Computed values

Mg<sub>5</sub>In<sub>2</sub> [Ibam, no. 72]
functional: r2SCAN
remark: metallic, and in good metals electrons carry most of the heat
electronic thermal conductivity by Wiedemann Franz at 300 K: 47 W/(m K)
bulk over shear modulus: 2.17
longitudinal sound speed: 4.46 km/s
transverse sound speed: 2.38 km/s
mean sound speed: 2.66 km/s
Debye temperature: 279 K
minimum lattice thermal conductivity: 0.64 W/(m K)

Ta<sub>3</sub>Mo<sub>2</sub> [R-3m, no. 166]
functional: r2SCAN
remark: metallic, and in good metals electrons carry most of the heat
electronic thermal conductivity by Wiedemann Franz at 300 K: 58 W/(m K)
bulk over shear modulus: 2.94
longitudinal sound speed: 4.82 km/s
transverse sound speed: 2.33 km/s
mean sound speed: 2.62 km/s
Debye temperature: 304 K
minimum lattice thermal conductivity: 0.80 W/(m K)

Ba<sub>2</sub>SrIn [P4mm, no. 99]
functional: r2SCAN
remark: metallic, and in good metals electrons carry most of the heat
electronic thermal conductivity by Wiedemann Franz at 300 K: 7.2 W/(m K)
bulk over shear modulus: 1.47
longitudinal sound speed: 2.65 km/s
transverse sound speed: 1.58 km/s
mean sound speed: 1.75 km/s
Debye temperature: 142 K
minimum lattice thermal conductivity: 0.24 W/(m K)

InSnSb [P3m1, no. 156]
functional: r2SCAN+rVV10
remark: metallic, and in good metals electrons carry most of the heat
electronic thermal conductivity by Wiedemann Franz at 300 K (r2SCAN): 37 W/(m K)
bulk over shear modulus: 1.74
longitudinal sound speed: 3.32 km/s
transverse sound speed: 1.89 km/s
mean sound speed: 2.10 km/s
Debye temperature: 204 K
minimum lattice thermal conductivity: 0.42 W/(m K)

BaSi [Cmcm]
functional: r2SCAN
remark: metallic, and in good metals electrons carry most of the heat
electronic thermal conductivity by Wiedemann Franz at 300 K: 11 W/(m K)
bulk over shear modulus: 1.65
longitudinal sound speed: 3.82 km/s
transverse sound speed: 2.21 km/s
mean sound speed: 2.45 km/s
Debye temperature: 231 K
minimum lattice thermal conductivity: 0.46 W/(m K)

BaAuAl<sub>2</sub> [Cmcm, no. 63]
functional: r2SCAN
remark: metallic, and in good metals electrons carry most of the heat
electronic thermal conductivity by Wiedemann Franz at 300 K: 28 W/(m K)
bulk over shear modulus: 1.76
longitudinal sound speed: 3.86 km/s
transverse sound speed: 2.19 km/s
mean sound speed: 2.44 km/s
Debye temperature: 247 K
minimum lattice thermal conductivity: 0.53 W/(m K)

Sr<sub>2</sub>InGe [P2<sub>1</sub>/m, no. 11]
functional: r2SCAN
remark: metallic, and in good metals electrons carry most of the heat
electronic thermal conductivity by Wiedemann Franz at 300 K: 8.0 W/(m K)
bulk over shear modulus: 1.41
longitudinal sound speed: 3.87 km/s
transverse sound speed: 2.34 km/s
mean sound speed: 2.59 km/s
Debye temperature: 241 K
minimum lattice thermal conductivity: 0.47 W/(m K)

TaNi2Te2 [Pnma]
functional: r2SCAN+rVV10
remark: metallic, and in good metals electrons carry most of the heat
electronic thermal conductivity by Wiedemann Franz at 300 K (r2SCAN): 12 W/(m K)
bulk over shear modulus: 1.92
longitudinal sound speed: 3.14 km/s
transverse sound speed: 1.74 km/s
mean sound speed: 1.94 km/s
Debye temperature: 213 K
minimum lattice thermal conductivity: 0.50 W/(m K)

SrLaSi<sub>2</sub> [Cmcm, no. 63]
functional: r2SCAN
remark: metallic, and in good metals electrons carry most of the heat
electronic thermal conductivity by Wiedemann Franz at 300 K: 16 W/(m K)
bulk over shear modulus: 1.26
longitudinal sound speed: 4.82 km/s
transverse sound speed: 3.00 km/s
mean sound speed: 3.30 km/s
Debye temperature: 326 K
minimum lattice thermal conductivity: 0.66 W/(m K)

ZrZnGe2 [P4/nmm]
functional: r2SCAN
remark: metallic, and in good metals electrons carry most of the heat
electronic thermal conductivity by Wiedemann Franz at 300 K: 28 W/(m K)
bulk over shear modulus: 1.56
longitudinal sound speed: 5.34 km/s
transverse sound speed: 3.13 km/s
mean sound speed: 3.47 km/s
Debye temperature: 401 K
minimum lattice thermal conductivity: 0.97 W/(m K)

Hf<sub>3</sub>TiN<sub>4</sub> [R-3m, no. 166]
functional: r2SCAN
remark: metallic, and in good metals electrons carry most of the heat
electronic thermal conductivity by Wiedemann Franz at 300 K: 32 W/(m K)
bulk over shear modulus: 1.59
longitudinal sound speed: 6.54 km/s
transverse sound speed: 3.83 km/s
mean sound speed: 4.24 km/s
Debye temperature: 566 K
minimum lattice thermal conductivity: 1.6 W/(m K)

B2 WMo [Pm-3m, no. 221]
functional: r2SCAN
remark: metallic, and in good metals electrons carry most of the heat
electronic thermal conductivity by Wiedemann Franz at 300 K: 120 W/(m K)
bulk over shear modulus: 2.08
longitudinal sound speed: 5.76 km/s
transverse sound speed: 3.12 km/s
mean sound speed: 3.48 km/s
Debye temperature: 413 K
minimum lattice thermal conductivity: 1.1 W/(m K)